First-principles data

La2Pd4Zn3In [P-4m2] / hybrid DFT (HSE06) / DOS near EF (about ±0.4 eV) 0.506 states/eV per atom
rock-salt strontium monosulfide, (110) surface, 6.3-Å-thick slab / DFT (r2SCAN) / electron affinity χ 2.09 eV